Computed values

r2SCAN+rVV10 predicts that C28H26CuN4O10 (space group P-1) has an energy above the convex hull of 201 meV atom⁻¹, a cohesive energy Ec of 5.08 eV/atom and a crystallographic density Dx of 1.60 g/cm^3.